Computed values

Calculations on Ni(CH2CHCH2)Cp adsorbed on Al/Ni-terminated NiAl(110) precovered with 22.4 Ni per nm² (0.94 nm² surface supercell) with optB88-vdW//rev-vdW-DF2 (remark: the same calculation in rev-vdW-DF2 missed its lab check on clean surfaces) yield an E_f relative to CpNi(allyl)(g) of -3.33 eV.

Calculations on Au on Si's site next to interstitial F in diamond cubic Si (space group Fd-3m) (in its lowest form at each charge) with DD-r2SCAN yield a defect relaxation volume in charge state +1 at E_F = E_VBM of 15.0 Å³, a defect relaxation volume in charge state +1 at E_F = E_CBM of 12.3 Å³, a biaxial strain coefficient of the defect formation energy ((001) plane, tensile positive), lowest value over all orientations, charge state +1, Fermi energy at the valence-band edge of -134 meV/%, a maximum dE_f/dε over defect orientations for biaxial tensile strain in the (001) plane, q = +1, E_F at the VBM of -109 meV/%, a strain derivative of the defect formation energy for uniaxial stress along [110] (tensile strain positive), charge state +1, E_F at the VBM, minimum over defect orientations of -118 meV/% and a max. dE_f/dε over orientations (uniaxial stress ∥ [110], tensile ε > 0, q = +1, E_F = E_VBM) of 16 meV/%.

With HSE06 hybrid DFT, we obtain for interstitial H near the interface of amorphous La2O3 on amorphous SiO2 (3.5 Å into the amorphous SiO2 from interface 2, bonded to 1 O at charge +1, bonded to 1 Si at charge -1) (remark: one site in one model) a total spin moment in charge state 0 of 1 μ_B, an intrinsic atomic orbital charge, H atom, q = 0 of 0.01 e and a maximum Hirshfeld spin moment on a single atom (H), charge state 0 of 0.84 μ_B.

With harmonic transition-state theory on rev-vdW-DF2, we obtain for Zn(N(CH3)2)(C2H5)_ads → Zn(C2H5)_ads + N(CH3)2_ads on W(110) (remark: this method missed its lab check on barriers; no saddle, as the path falls straight to the products) a log10 k_fwd (s⁻¹) at 200 °C of 12.5, a log10 k_fwd (s⁻¹) at 300 °C of 12.5, a log10 k_fwd (s⁻¹) at 400 °C of 12.6 and a log10 of the reverse reaction rate per site in s⁻¹ at unit coverages and 300 °C of 7.5.